formula & space group & system & theory & remark & ionization energy [eV] & observed \\
\hline
WSeTe & P-3m1 & sheet, 1 layer & r2SCAN+D3(BJ) & doubtful & 5.49 & - \\
ordered Sn$_{0.5}$Si$_{0.5}$O$_2$ & P$\bar{4}$2$_1$m, tetragonal & (100) slab, t$_{film}$ = 9.1 Å & HSE06@PBE & - & 8.78 & - \\
rock-salt MgS & Fm$\bar{3}$m, cubic & (001) slab, t$_{film}$ = 15.5 Å & r²SCAN & - & 5.72 & - \\
CdI2-type MgI$_2$ & - & atomically thin sheet, 2 ML & r2SCAN+D3(BJ) & - & 6.71 & - \\
Sn4GeSeTe4 & R3m & (11-20) surface, 8.7 Å film & GGA-PBEsol & - & 4.56 & - \\
LiAlO2 & P41212 & (001) surface, 9.4 Å film & WC & - & 6.36 & - \\
SrRu2As2 & I4/mmm & (100) surface, 4.2 Å film & r²SCAN & - & 4.52 & - \\
ordered Sn$_{0.25}$Ge$_{0.75}$ & R3m, rhombohedral & (11$\bar{2}$0) slab, H-terminated 8.5 Å slab & r²SCAN & - & 4.65 & - \\
rock-salt AgBr & Fm-3m & (001) surface, 14.6 Å film & PBE+D3(BJ) & - & 5.30 & AgBr (Fm-3m): ionisation energy 6 eV (p-type) \\
α-Bi$_2$O$_3$ & P2$_1$/c, monoclinic & (100) slab, t$_{film}$ = 10.8 Å & r2SCAN+rVV10 & - & 4.68 & - \\
ordered Sb$_2$S$_{0.5}$SeTe$_{1.5}$ & - & atomically thin sheet & HSE06@PBE & doubtful & 4.98 & - \\
ordered GaP$_{0.5}$As$_{0.5}$ & C2/m, monoclinic & (100) slab, t$_{film}$ = 13.1 Å & GGA-PBE & - & 4.47 & - \\